Q: What does transition-state theory on r2SCAN+rVV10 give for the reaction AsH3(g) + H* → AsH2* + H2(g) (exchange with a surface group; the two bonds swap partners) at a surface Si atom on H-covered Si(001)-2×1 (2.36 nm² cell) (remark: not checked against measurements)?
A: The log10 of the rate of crossing the barrier in s⁻¹ (from the gas at 1 Torr, per free site, 400 °C) is -10.9, the log10 of the rate of crossing the barrier in s⁻¹ (from the gas at 1 Torr, per free site, 600 °C) is -7.7, the log10 of the rate of crossing the barrier in s⁻¹ (from the gas at 1 Torr, per free site, 800 °C) is -5.6 and the log10 of the rate of crossing the barrier in s⁻¹ (from the gas at 1 Torr, per free site, 1000 °C) is -4.1.

Task: estimate the transition-state theory on HSE06-D3(BJ)//r2SCAN+rVV10 result for the reaction O-MoF5* + H2O → O-MoF4(OH)* + HF (co-reactant's ligand exchange; following O-H* + MoF6 → O-MoF5* + HF; the grafted Mo is bonded to one O of the surface) on hydroxylated α-Al2O3(0001), with 15.3 bridging OH per nm² (1.37 nm² cell) (remark: r2SCAN+rVV10 missed its lab check on barriers; the saddle may be that of another motion).
Answer: log10 of the rate of crossing the barrier in s⁻¹ (from the gas at 1 Torr, per free site, 100 °C) -3.4, log10 of the rate of crossing the barrier in s⁻¹ (from the gas at 1 Torr, per free site, 200 °C) -2.8, log10 of the rate of crossing the barrier in s⁻¹ (from the gas at 1 Torr, per free site, 300 °C) -2.4, log10 of the rate of crossing the barrier in s⁻¹ (from the gas at 1 Torr, per free site, 400 °C) -2.1, log10 of the rate constant of crossing the barrier in s⁻¹ (from the adsorbed state, 100 °C) -1.3 and log10 of the rate constant of crossing the barrier in s⁻¹ (from the adsorbed state, 200 °C) 1.1

Q: What does transition-state theory on r2SCAN+rVV10 give for the reaction O-Sn(iPr)(NMe2)2* + H2O → O-Sn(iPr)(NMe2)(OH)* + HNMe2 (co-reactant's ligand exchange; following O-H* + Sn(iPr)(NMe2)3 → O-Sn(iPr)(NMe2)2* + HNMe2; the grafted Sn is bonded to two O of the surface) on amorphous InGaZnO4 with an areal OH density of 6.9 groups/nm² (1.16 nm² cell) (remark: this method missed its lab check on barriers; one patch of a glass that a learned potential made)?
A: The log10 of the rate of crossing the barrier in s⁻¹ (from the gas at 1 Torr, per free site, 100 °C) is 4.5, the log10 of the rate of crossing the barrier in s⁻¹ (from the gas at 1 Torr, per free site, 200 °C) is 4.0, the log10 of the rate of crossing the barrier in s⁻¹ (from the gas at 1 Torr, per free site, 300 °C) is 3.7, the log10 of the rate of crossing the barrier in s⁻¹ (from the gas at 1 Torr, per free site, 400 °C) is 3.5, the log10 of the rate constant of crossing the barrier in s⁻¹ (from the adsorbed state, 100 °C) is 4.8 and the log10 of the rate constant of crossing the barrier in s⁻¹ (from the adsorbed state, 200 °C) is 6.5.

Q: What does transition-state theory on r2SCAN+rVV10 give for the reaction GeH4(g) + Cl* → H* + GeH3Cl(g) (exchange with a surface group; the two bonds swap partners) at a surface Ge atom next to Ge on Cl-covered Si(001)-2×1 (2.36 nm² cell) (remark: not checked against measurements)?
A: The log10 of the rate of crossing the barrier in s⁻¹ (from the gas at 1 Torr, per free site, 400 °C) is -7.2, the log10 of the rate of crossing the barrier in s⁻¹ (from the gas at 1 Torr, per free site, 600 °C) is -4.9, the log10 of the rate of crossing the barrier in s⁻¹ (from the gas at 1 Torr, per free site, 800 °C) is -3.3 and the log10 of the rate of crossing the barrier in s⁻¹ (from the gas at 1 Torr, per free site, 1000 °C) is -2.3.